{"formula": "Se + Tl system (two neutral atoms in free space)", "case": "most stable electronic state found, E = 0 for the dissociated atoms", "xc": "scalar-relativistic PBE0", "remark": "not checked against measurements; lacks spin-orbit coupling, which matters here", "energy relative to the separated atoms at R = 1.1 Å [eV]": 146.2, "energy relative to the separated atoms at R = 1.2 Å [eV]": 93.03, "energy relative to the separated atoms at R = 1.3 Å [eV]": 59.62, "energy relative to the separated atoms at R = 1.4 Å [eV]": 38.11, "energy relative to the separated atoms at R = 1.5 Å [eV]": 23.99, "energy relative to the separated atoms at R = 1.6 Å [eV]": 14.61}
{"formula": "unmodified β-Ga2O3(010) surface", "case": "reaction Ga* + WF6(g) → [1 W in Ga's place, with 3 F adsorbed]* + GaF3(g) at a top Ga atom (originally bonded to 3 O), 1.37 nm² slab cell", "xc": "HSE06-D3(BJ)//r2SCAN+rVV10", "remark": "not checked against measurements; the surface is metastable, as it has a lower form", "energy change of the conversion reaction [eV]": -3.54}
{"formula": "amorphous TiO2 with 4.1 OH per nm²", "case": "reaction O-[C6H11]* + Hf(NMe2)4 → O-Hf(NMe2)3* + [C6H11]NMe2 (Hf(NMe2)4 = tetrakis(dimethylamido)hafnium) at a full inhibitor layer of 3-hexyne (bound by hexyne + H* → C6H11*; 2.7 per nm²), less one molecule per cell,, 1.46 nm² cell, gas at 10 Pa", "xc": "transition-state theory on HSE06-D3(BJ)//r2SCAN+rVV10", "remark": "not checked against measurements; one patch of a glass that a learned potential made; with estimated vibrations", "decadic logarithm of the rate coefficient in s⁻¹ for reaction out of the adsorbed state at 250 °C": 2.1}
{"formula": "single Ir adatom on clean α-Al2O3(0001)", "case": "unreacted on the surface", "xc": "HSE06+D3(BJ)//r2SCAN+rVV10", "remark": "the same calculation in r2SCAN+rVV10 missed its lab check", "E_b = E_slab + E_atom − E_slab+atom [eV]": 2.04}
{"formula": "Ga3Lu", "sg": "Pm-3m, cubic", "case": "J ∥ [10-1] on (111), single crystal, Fuchs-Sondheimer-type diffuse surfaces with p = 0", "xc": "r2SCAN + a Boltzmann size-effect model", "remark": "not checked against measurements; its bulk resistivity comes from a calculation that missed its lab check", "ρ_film (5 nm, 295 K) [μΩ·cm]": 20.1, "ρ_film (10 nm, 295 K) [μΩ·cm]": 16.5, "ρ_film (20 nm, 295 K) [μΩ·cm]": 14.5}
{"formula": "Cl segregant at the coincidence interface between Mo(110) and β-Si3N4(0001)", "case": "substitution at the most compressed Mo site, coverage one solute per 1.05 nm², 15 and 2 surface cells matched, relative rotation 19.5°, Si3N4 strained 3.6% and 1.5%", "xc": "r²SCAN", "remark": "not checked against measurements; an idealized interface, with no sites tried inside the Si3N4", "ΔE_seg (bulk Mo substitutional reference, negative = exothermic segregation) [eV]": -1.62}
{"formula": "PdY", "sg": "Cmcm, orthorhombic", "xc": "r2SCAN + spin-orbit coupling + Boltzmann transport", "remark": "the same calculation in r2SCAN missed its lab check", "ρ_ph along the a axis at 295 K [μΩ·cm]": 15.4, "ρ_b(295 K), phonon-limited [μΩ·cm]": 27.2, "electrical resistivity due to phonon scattering at 295 K, current along c [μΩ·cm]": 11.0, "orientationally averaged phonon-limited resistivity at 295 K [μΩ·cm]": 15.6}
{"formula": "Pt5Ba", "sg": "P6/mmm, hexagonal", "case": "geometry optimized at the r²SCAN level", "xc": "LAK", "areal ballistic conductance for transport normal to the (0001) plane [×10¹⁵ S/m²]": 0.599, "areal ballistic conductance for transport normal to the (10-10) plane [×10¹⁵ S/m²]": 0.428, "areal ballistic conductance for transport normal to the (11-20) plane [×10¹⁵ S/m²]": 0.437, "areal ballistic conductance for transport normal to the (10-11) plane [×10¹⁵ S/m²]": 0.579}
{"formula": "HfSiO4", "sg": "I41/amd", "case": "Ti on Hf's site, in its lowest form at each charge", "xc": "HSE", "remark": "not checked against measurements", "(0/-) defect level above the top of the valence band [eV]": 3.77, "dε(0/-1)/dP, referenced to the VBM [meV/GPa]": 39, "linear pressure coefficient of E_CBM − ε(0/-1) [meV/GPa]": -15}
{"formula": "the aqueous cleavage of the Ge-Ge bond of GeH(GeH3)F-GeH3 (a cluster model of germanium) by water", "case": "3 further explicit waters, in pure water, associative path", "xc": "r2SCAN-D4/SMD//B3LYP-D4", "remark": "this method missed its lab check; ωB97M-V's barriers for Ge and SiGe are far above those from measured etch rates", "Gibbs energy of activation at 25 °C taken as the largest increase from the reactants or any preceding minimum [kJ mol⁻¹]": 130.2, "lg(k/s⁻¹) per bond from Eyring theory in pure H2O at 25 °C": -10.0}
{"formula": "gas-phase reaction e + Co(C2H4)2 → C2H4⁺ + Co(C2H4) + 2e", "xc": "ωB97M-V//ωB97X-D3(BJ)", "remark": "not checked against measurements; unsure, as CCSD(T) disagrees; spin-contaminated; a ground state's spin is unsure", "E_th (thermochemical, 0 K) [eV]": 11.89}
{"formula": "a 4-layer stack of MoSi2N4 in AbBcBbA BcCaCcB AbBcBbA BcCaCcB stacking", "case": "sites lettered from the bottom, anions in capitals", "xc": "r2SCAN+rVV10", "remark": "not checked against measurements", "contribution of layer 1 from the bottom to the conduction band minimum [%]": 0.00, "contribution of layer 2 from the bottom to the conduction band minimum [%]": 100, "contribution of layer 3 from the bottom to the conduction band minimum [%]": 0.00, "contribution of layer 4 from the bottom to the conduction band minimum [%]": 0.00}
{"formula": "unsupported (111) nanosheet comprising 5 cationic layers of orthorhombic Pca21-Hf0.5Zr0.5O2", "case": "c as the polar axis, Hf and Zr alternating plane by plane, 4 O removed from each face of the 45 Å² slab cell with 2 F added for each one", "xc": "r2SCAN+rVV10", "remark": "not checked against measurements", "mean bond length of F bound to 1 cation (at the polarization's positive face) [Å]": 1.89, "mean Bader charge of F bound to 1 cation (at the polarization's positive face) [e]": -0.65, "mean d(M–F_2c) at the P⁺ surface [Å]": 2.16, "avg. Bader charge of F (CN = 2, +P surface) [e]": -0.74, "mean d(M–F_3c) at the P⁺ surface [Å]": 2.22, "avg. Bader charge of F (CN = 3, +P surface) [e]": -0.77}
{"formula": "wurtzite AlN alloyed with Be and Zr at 8.33% and 8.33% of the cation sites, respectively", "case": "cell and ions relaxed to zero stress, single Al40Be4Zr4N48 SQS cell", "xc": "GGA-PBEsol", "remark": "the same calculation in r2SCAN+rVV10 missed its lab check", "electromechanical coupling factor kt² [%]": 11.5}
{"formula": "NiSi", "sg": "Pnma", "case": "free-standing 0.67 nm thick (010) film, 4 atomic layers, with 3.5 F atoms/nm² adsorbed in an ordered layer on the top face, 300 K, current along [001]", "xc": "r²SCAN", "remark": "not checked against measurements", "ballistic conductance per unit width at E − E_F = -0.2 eV [G₀/nm]": 2.99, "ballistic conductance per unit width at E − E_F = -0.1 eV [G₀/nm]": 2.80, "ballistic conductance per unit width at E − E_F = +0.1 eV [G₀/nm]": 3.17, "ballistic conductance per unit width at E − E_F = +0.2 eV [G₀/nm]": 3.74}
{"formula": "Ti in place of one Cu atom in the top plane of the Cu(110) surface", "xc": "rev-vdW-DF2", "remark": "this method missed its lab check on pure metals", "substitution energy of Ti for Cu relative to bulk Ti and bulk Cu [eV]": 0.61, "segregation energy E_seg with respect to the same type of site at a depth of 3.7 Å (negative if this site is favoured) [eV]": 0.40}